First-principles data

crystal & system & functional & remark & result \\
\hline
Ge–Ge bond oxidation in Ge(GeH$_3$)(OH)$_2$-GeH$_3$ (a germanium cluster model) by Br$_2$ in aqueous solution & one-step oxidation, [etchant] = 1 M, 3 extra explicit H2O & ωB97M-V/SMD//B3LYP-D4 & this method missed its lab check & Gibbs energy of the reactant complex relative to the separated reactants (25 °C) 27.9 kJ/mol; Gibbs energy of the transition state relative to the separated reactants (2 Ge-Br bonds form, Ge-Ge breaks and Br-Br breaks, 25 °C) 84.1 kJ/mol; Gibbs energy of the product complex relative to the separated reactants (25 °C) -228.5 kJ/mol \\
Si(SiH$_3$)F$_2$-H cluster (silicon model) with its Si-H bond oxidized by H$_2$O$_2$ and HF in aqueous solution & microsolvated by 3 additional waters, 1 M etchant with its components preassociated, oxidation via a stepwise route & r2SCAN-D4/SMD//B3LYP-D4 & this method missed its lab check & Gibbs energy of the reactant complex relative to the separated reactants (25 °C) 19.1 kJ/mol; Gibbs energy of the intermediate relative to the separated reactants (adduct, 25 °C) 23.7 kJ/mol; Gibbs energy of the second transition state relative to the separated reactants (H-O forms, Si-H breaks, O-O breaks and H transfer, 25 °C) 39.3 kJ/mol; Gibbs energy of the product complex relative to the separated reactants (25 °C) -458.1 kJ/mol \\
aqueous Si-O scission with HF as the etching species (SiF$_3$-OSi(OH)$_3$ cluster for SiO$_2$) & associative attack at 1 molar etchant, with 4 more water molecules included explicitly & r2SCAN-D4/SMD//B3LYP-D4 & this method missed its lab check & Gibbs energy of the reactant complex relative to the separated reactants (25 °C) 5.8 kJ/mol; Gibbs energy of the first transition state relative to the separated reactants (Si-F forms and H transfer, 25 °C) 13.4 kJ/mol; Gibbs energy of the first intermediate relative to the separated reactants (adduct, 25 °C) -18.2 kJ/mol; Gibbs energy of the second transition state relative to the separated reactants (Si-O forms, 25 °C) 7.9 kJ/mol; Gibbs energy of the second intermediate relative to the separated reactants (adduct, 25 °C) -3.6 kJ/mol; Gibbs energy of the third intermediate relative to the separated reactants (adduct, 25 °C) -12.7 kJ/mol \\
aqueous W-O scission with HF as the etching species (WO$_2$(OH)-OWO$_2$OH cluster for WO$_3$) & 3 additional explicit water molecules, 1 M etchant, pathway in which the metal first binds the incoming group & r2SCAN-D4/SMD//B3LYP-D4 & this method missed its lab check; includes the metal's uptake of water; the metal may hold too few waters; forms with a further bridge, which can be much lower, were left out & Gibbs energy of the reactant complex relative to the separated reactants (25 °C) -26.6 kJ/mol; Gibbs energy of the first intermediate relative to the separated reactants (with the bond whole and a new group other than water on the metal, 25 °C) -64.4 kJ/mol; Gibbs energy of the second transition state relative to the separated reactants (H transfer, 25 °C) -19.6 kJ/mol; Gibbs energy of the second intermediate relative to the separated reactants (with the bond whole and a new group other than water on the metal, 25 °C) -38.3 kJ/mol; Gibbs energy of the third transition state relative to the separated reactants (W-O breaks, 25 °C) -19.2 kJ/mol \\
Si(CH$_3$)(OH)$_2$–OSiH$_3$ + HF (aqueous Si–O cleavage, low-k organosilicate cluster model) & associative attack at 1 molar etchant, with 6 more water molecules included explicitly & LC-ωPBE-D3(BJ)/SMD//B3LYP-D4 & this method missed its lab check & Gibbs energy of the reactant complex relative to the separated reactants (25 °C) 22.8 kJ/mol; Gibbs energy of the first transition state relative to the separated reactants (Si-F forms, 25 °C) 65.2 kJ/mol; Gibbs energy of the intermediate relative to the separated reactants (adduct, 25 °C) 53.6 kJ/mol; Gibbs energy of the second transition state relative to the separated reactants (Si-O breaks and H transfer, 25 °C) 62.9 kJ/mol; Gibbs energy of the product complex relative to the separated reactants (25 °C) 20.1 kJ/mol \\
oxidation of the Si–Ge bond in the SiGe cluster model Si(GeH$_3$)(OH)F-GeH$_3$ by H$_2$O$_2$ in aqueous solution & 3 extra explicit H2O, [etchant] = 1 M, multistep oxidation pathway & ωB97M-V/SMD//B3LYP-D4 & this method missed its lab check & Gibbs energy of the reactant complex relative to the separated reactants (25 °C) 23.0 kJ/mol; Gibbs energy of the intermediate relative to the separated reactants (adduct, 25 °C) 53.9 kJ/mol; Gibbs energy of the second transition state relative to the separated reactants (Ge-O forms, Si-Ge breaks, O-O breaks and H transfer, 25 °C) 83.9 kJ/mol; Gibbs energy of the product complex relative to the separated reactants (25 °C) -455.6 kJ/mol \\
aqueous cleavage of the Si-O bond of Si(OH)$_2$-O in the ring Si(OH)$_2$O(SiH$_2$O)$_2$ (a cluster model of strained SiO$_2$) by HF with H$_3$PO$_4$ & 1 M pre-complexed etchant, +3 explicit H2O, associative route & ωB97M-V/SMD//B3LYP-D4 & this method missed its lab check & Gibbs energy of the reactant complex relative to the separated reactants (25 °C) 32.8 kJ/mol; Gibbs energy of the first transition state relative to the separated reactants (Si-F forms, 25 °C) 52.4 kJ/mol; Gibbs energy of the intermediate relative to the separated reactants (adduct, 25 °C) 34.3 kJ/mol; Gibbs energy of the second transition state relative to the separated reactants (Si-O breaks and H transfer, 25 °C) 43.6 kJ/mol; Gibbs energy of the product complex relative to the separated reactants (25 °C) -6.3 kJ/mol \\
aqueous cleavage of the Si-P bond of SiH2(OH)-PH2 (a cluster model of phosphorus-doped silicon) by F⁻ with NH4⁺ & 1 M pre-complexed etchant, +3 explicit H2O, associative route & r2SCAN-D4/SMD//B3LYP-D4 & this method missed its lab check & Gibbs energy of the reactant complex relative to the separated reactants (25 °C) 12.5 kJ/mol; Gibbs energy of the first transition state relative to the separated reactants (Si-F forms, 25 °C) 37.7 kJ/mol; Gibbs energy of the first intermediate relative to the separated reactants (adduct, 25 °C) 29.6 kJ/mol; Gibbs energy of the second transition state relative to the separated reactants (Si-P breaks, 25 °C) 43.2 kJ/mol; Gibbs energy of the second intermediate relative to the separated reactants (with the bond broken and a new group on the center, 25 °C) 21.4 kJ/mol; Gibbs energy of the product complex relative to the separated reactants (25 °C) -49.5 kJ/mol \\
the aqueous cleavage of the Si-O bond of Si(CH3)2-O in the ring Si(CH3)2O(SiH2O) (a cluster model of a low-k organosilicate) by HF with H3O⁺ & 3 further explicit waters, etchant at 1 mol/L, its parts already together, associative path & ωB97M-V/C-PCM//B3LYP-D4 & this method missed its lab check & Gibbs energy of the reactant complex relative to the separated reactants (25 °C) 30.3 kJ/mol; Gibbs energy of the first transition state relative to the separated reactants (Si-F forms and H transfer, 25 °C) 42.8 kJ/mol; Gibbs energy of the first intermediate relative to the separated reactants (adduct, 25 °C) 56.5 kJ/mol; Gibbs energy of the second intermediate relative to the separated reactants (adduct, 25 °C) 27.5 kJ/mol; Gibbs energy of the third transition state relative to the separated reactants (Si-O breaks, 25 °C) 35.5 kJ/mol; Gibbs energy of the product complex relative to the separated reactants (25 °C) -103.5 kJ/mol \\
Si–N bond cleavage by F⁻ in the silicon nitride cluster model Si(NH$_2$)$_2$(OH)-NHSiH$_3$ in aqueous solution & associative attack at 1 molar etchant, with 4 more water molecules included explicitly & LC-ωPBE-D3(BJ)/SMD//B3LYP-D4 & this method missed its lab check & Gibbs energy of the reactant complex relative to the separated reactants (25 °C) 13.8 kJ/mol; Gibbs energy of the first transition state relative to the separated reactants (Si-F forms, 25 °C) 49.2 kJ/mol; Gibbs energy of the first intermediate relative to the separated reactants (adduct, 25 °C) 34.0 kJ/mol; Gibbs energy of the second transition state relative to the separated reactants (H transfer, 25 °C) 64.2 kJ/mol; Gibbs energy of the second intermediate relative to the separated reactants (adduct, 25 °C) 60.5 kJ/mol; Gibbs energy of the product complex relative to the separated reactants (25 °C) 11.2 kJ/mol \\
hydrolytic cleavage of the indium–nitrogen bond of the InN model compound In(OH)$_2$(H$_2$O)-NHIn(OH)$_2$(H$_2$O) by H2O in an aqueous medium & model with 3 extra explicit waters, bond hydrolysis in pure water & ωB97M-V/C-PCM//B3LYP-D4 & this method missed its lab check; includes the metal's uptake of water; the metal may hold too few waters; forms with a further bridge, which can be much lower, were left out & Gibbs energy of the reactant complex relative to the separated reactants (25 °C) -53.7 kJ/mol; Gibbs energy of the transition state relative to the separated reactants (In-N breaks and H transfer, 25 °C) 1.4 kJ/mol; Gibbs energy of the product complex relative to the separated reactants (25 °C) -54.4 kJ/mol \\
the aqueous cleavage of the Nb-O bond of NbO(OH)2-ONbO(OH)2 (a cluster model of Nb2O5) by H3PO4 & 3 further explicit waters, etchant at 1 mol/L, a path on which the metal first binds the new group & r2SCAN-D4/SMD//B3LYP-D4 & this method missed its lab check; includes the metal's uptake of water; the metal may hold too few waters; forms with a further bridge, which can be much lower, were left out & Gibbs energy of the reactant complex relative to the separated reactants (25 °C) -29.9 kJ/mol; Gibbs energy of the first transition state relative to the separated reactants (Nb-O forms, 25 °C) -15.7 kJ/mol; Gibbs energy of the intermediate relative to the separated reactants (with the bond whole and a new group other than water on the metal, 25 °C) -60.3 kJ/mol; Gibbs energy of the second transition state relative to the separated reactants (Nb-O breaks, 25 °C) -27.3 kJ/mol; Gibbs energy of the product complex relative to the separated reactants (25 °C) -37.9 kJ/mol \\
aqueous cleavage of the Si-H bond of SiH2(NH2)-H (a cluster model of hydrogen-rich nitride or polysilazane) by water & neat H₂O, associative path, 3 added explicit H₂O & LC-ωPBE-D3(BJ)/SMD//B3LYP-D4 & this method missed its lab check & Gibbs energy of the reactant complex relative to the separated reactants (25 °C) 14.5 kJ/mol; Gibbs energy of the first transition state relative to the separated reactants (Si-O forms and 4 H transfers, 25 °C) 63.0 kJ/mol; Gibbs energy of the intermediate relative to the separated reactants (adduct, 25 °C) -13.1 kJ/mol; Gibbs energy of the second transition state relative to the separated reactants (Si-H breaks and 2 H transfers, 25 °C) 86.7 kJ/mol; Gibbs energy of the product complex relative to the separated reactants (25 °C) -89.5 kJ/mol \\
aqueous-phase scission of the Si-N linkage of the cluster Si(NH$_2$)$_3$-N(SiH$_3$)$_2$ (model for Si3N4) by H$_2$O$_2$, keeping the O-O bond of H$_2$O$_2$ unbroken & associative attack at 1 molar etchant, with 3 more water molecules included explicitly & r2SCAN-D4/SMD//B3LYP-D4 & this method missed its lab check & Gibbs energy of the reactant complex relative to the separated reactants (25 °C) 4.1 kJ/mol; Gibbs energy of the first transition state relative to the separated reactants (Si-O forms, 25 °C) 45.4 kJ/mol; Gibbs energy of the first intermediate relative to the separated reactants (adduct, 25 °C) -12.0 kJ/mol; Gibbs energy of the second transition state relative to the separated reactants (H transfer, 25 °C) 0.4 kJ/mol; Gibbs energy of the second intermediate relative to the separated reactants (adduct, 25 °C) -10.9 kJ/mol; Gibbs energy of the third transition state relative to the separated reactants (Si-O forms and H transfer, 25 °C) 29.2 kJ/mol \\
HF$_2$⁻-induced splitting of TaO(OH)$_2$-OTaO(OH)$_2$ (Ta$_2$O$_5$ model cluster) at its Ta–O bond under aqueous conditions & 3 additional explicit water molecules, 1 M etchant, pathway in which the metal first binds the incoming group & LC-ωPBE-D3(BJ)/SMD//B3LYP-D4 & this method missed its lab check; includes the metal's uptake of water; the metal may hold too few waters; forms with a further bridge, which can be much lower, were left out & Gibbs energy of the reactant complex relative to the separated reactants (25 °C) -74.3 kJ/mol; Gibbs energy of the first transition state relative to the separated reactants (Ta-F forms and H transfer, 25 °C) -48.3 kJ/mol; Gibbs energy of the second transition state relative to the separated reactants (H transfer, 25 °C) -97.7 kJ/mol; Gibbs energy of the second intermediate relative to the separated reactants (with the bond whole and a new group other than water on the metal, 25 °C) -118.4 kJ/mol; Gibbs energy of the third transition state relative to the separated reactants (Ta-F forms, 25 °C) -91.9 kJ/mol \\
aqueous oxidation of the Si-B bond of SiH2(OH)-BH3⁻ (a cluster model of boron-doped silicon) by peracetic acid with HF & 3 extra explicit H2O, preassociated etchant at 1 mol/L, concerted oxidation & r2SCAN-D4/SMD//B3LYP-D4 & this method missed its lab check & Gibbs energy of the reactant complex relative to the separated reactants (25 °C) 8.8 kJ/mol; Gibbs energy of the transition state relative to the separated reactants (Si-O forms, B-O forms, Si-B breaks and O-O breaks, 25 °C) 44.6 kJ/mol; Gibbs energy of the product complex relative to the separated reactants (25 °C) -468.8 kJ/mol \\
silicon–oxygen bond rupture by the combined action of HF and H$_3$PO$_4$ in water for the Si(CH$_3$)(OH)$_2$–OSiH$_3$ cluster representing a low-k organosilicate & 1 M pre-complexed etchant, +3 explicit H2O, associative route & LC-ωPBE-D3(BJ)/SMD//B3LYP-D4 & this method missed its lab check & Gibbs energy of the reactant complex relative to the separated reactants (25 °C) 20.7 kJ/mol \\
Si–Si bond breaking by F⁻ attack on Si(SiH$_3$)(OH)$_2$-SiH$_3$ in water (cluster model for Si) & 1 explicit waters beyond the reactants, c(etchant) = 1 mol/L, associative & DLPNO-CCSD(T)/CBS//B3LYP-D4 plus ωB97M-V/SMD solvation & this method missed its lab check; with so few waters the separated reactants lie too high, so the etchant seems too reactive & Gibbs energy of the reactant complex relative to the separated reactants (25 °C) -13.0 kJ/mol; Gibbs energy of the first transition state relative to the separated reactants (Si-F forms, 25 °C) 8.6 kJ/mol; Gibbs energy of the first intermediate relative to the separated reactants (adduct, 25 °C) -10.0 kJ/mol; Gibbs energy of the second transition state relative to the separated reactants (Si-Si breaks, 25 °C) -7.2 kJ/mol; Gibbs energy of the second intermediate relative to the separated reactants (with the bond broken and a new group on the center, 25 °C) -14.3 kJ/mol; Gibbs energy of the third transition state relative to the separated reactants (H transfer, 25 °C) -8.0 kJ/mol \\
the aqueous cleavage of the Si-H bond of Si(SiH3)3-H (a cluster model of silicon) by F⁻ & 1 further explicit water, etchant at 1 mol/L, associative path & DLPNO-CCSD(T)/CBS//B3LYP-D4 plus ωB97M-V/SMD solvation & this method missed its lab check; with so few waters the separated reactants lie too high, so the etchant seems too reactive & Gibbs energy of the reactant complex relative to the separated reactants (25 °C) 23.1 kJ/mol; Gibbs energy of the first transition state relative to the separated reactants (Si-F forms, 25 °C) 32.2 kJ/mol; Gibbs energy of the intermediate relative to the separated reactants (adduct, 25 °C) 20.2 kJ/mol; Gibbs energy of the second transition state relative to the separated reactants (Si-H breaks and H transfer, 25 °C) 78.8 kJ/mol; Gibbs energy of the product complex relative to the separated reactants (25 °C) -32.1 kJ/mol \\
breaking of the silicon-silicon bond in SiF$_3$-SiH$_2$OH (a molecular model of silicon) by the HF$_2$⁻ ion in water & associative attack at 1 molar etchant, with 3 more water molecules included explicitly & ωB97M-V/C-PCM//B3LYP-D4 & this method missed its lab check & Gibbs energy of the reactant complex relative to the separated reactants (25 °C) 1.7 kJ/mol; Gibbs energy of the first transition state relative to the separated reactants (Si-F forms, 25 °C) 8.4 kJ/mol; Gibbs energy of the first intermediate relative to the separated reactants (adduct, 25 °C) -26.7 kJ/mol; Gibbs energy of the second transition state relative to the separated reactants (Si-F forms and H transfer, 25 °C) -1.5 kJ/mol; Gibbs energy of the second intermediate relative to the separated reactants (adduct, 25 °C) -9.4 kJ/mol; Gibbs energy of the third transition state relative to the separated reactants (Si-Si breaks, 25 °C) 24.6 kJ/mol \\
aqueous cleavage of the Si-Si bond of SiH(OSiH3)2-SiH3 (a cluster model of silicon's native oxide) by water (helped by NH3) & associative attack at 1 molar etchant, with 3 more water molecules included explicitly & r2SCAN-D4/SMD//B3LYP-D4 & this method missed its lab check & Gibbs energy of the reactant complex relative to the separated reactants (25 °C) 32.3 kJ/mol; Gibbs energy of the first transition state relative to the separated reactants (Si-O forms and H transfer, 25 °C) 44.5 kJ/mol; Gibbs energy of the first intermediate relative to the separated reactants (adduct, 25 °C) 25.3 kJ/mol; Gibbs energy of the second transition state relative to the separated reactants (Si-Si breaks, 25 °C) 48.7 kJ/mol; Gibbs energy of the second intermediate relative to the separated reactants (with the bond broken and a new group on the center, 25 °C) 15.0 kJ/mol; Gibbs energy of the product complex relative to the separated reactants (25 °C) -102.4 kJ/mol \\
the aqueous oxidation of the Si-Si bond of Si(SiH3)2F-SiH3 (a cluster model of silicon) by ClO⁻ & 3 further explicit waters, etchant at 1 mol/L, multistep oxidation & ωB97M-V/C-PCM//B3LYP-D4 & this method missed its lab check & Gibbs energy of the reactant complex relative to the separated reactants (25 °C) 27.8 kJ/mol; Gibbs energy of the intermediate relative to the separated reactants (adduct, 25 °C) -2.2 kJ/mol; Gibbs energy of the second transition state relative to the separated reactants (Si-O forms, Si-Si breaks and O-Cl breaks, 25 °C) 31.0 kJ/mol; Gibbs energy of the product complex relative to the separated reactants (25 °C) -494.4 kJ/mol \\
breaking of the Si–O bond of Si(CH$_3$)$_2$–O by the HF$_2$⁻ ion in aqueous solution, in the Si(CH$_3$)$_2$O(SiH$_2$O)$_3$ ring representing a low-k organosilicate & associative attack at 1 molar etchant, with 3 more water molecules included explicitly & ωB97M-V/C-PCM//B3LYP-D4 & this method missed its lab check & Gibbs energy of the reactant complex relative to the separated reactants (25 °C) 38.8 kJ/mol; Gibbs energy of the first transition state relative to the separated reactants (Si-F forms, 25 °C) 79.5 kJ/mol; Gibbs energy of the intermediate relative to the separated reactants (adduct, 25 °C) 74.9 kJ/mol; Gibbs energy of the product complex relative to the separated reactants (25 °C) 38.3 kJ/mol \\
the aqueous cleavage of the Ge-O bond of Ge(OH)3-OGe(OH)3 (a cluster model of GeO2) by acid hydrolysis with H3O⁺ & 1 further explicit water, etchant at 1 mol/L, associative path & r2SCAN-D4/SMD//B3LYP-D4 & this method missed its lab check; with so few waters the separated reactants lie too high, so the etchant seems too reactive & Gibbs energy of the reactant complex relative to the separated reactants (25 °C) 13.7 kJ/mol; Gibbs energy of the first transition state relative to the separated reactants (Ge-O forms, 25 °C) 30.5 kJ/mol; Gibbs energy of the first intermediate relative to the separated reactants (adduct, 25 °C) 25.2 kJ/mol; Gibbs energy of the second transition state relative to the separated reactants (H transfer, 25 °C) 40.8 kJ/mol; Gibbs energy of the second intermediate relative to the separated reactants (adduct, 25 °C) 36.5 kJ/mol; Gibbs energy of the third transition state relative to the separated reactants (Ge-O breaks and H transfer, 25 °C) 49.7 kJ/mol \\